DFT results

Calculations on a Ge dangling bond (backed by two Ge and one O) with P in place of the Ge near the interface of Al2O3 on Ge(001) (in the germanium, 0.8 Å away from interface 1 with Al₂O₃, top (001) face) with HSE (remark: one site in one model; not checked against measurements) yield a passivation reaction energy (negative if exothermic) exchanging atoms with black P and Ge (Fermi level at mid-gap of Ge) of -0.40 eV.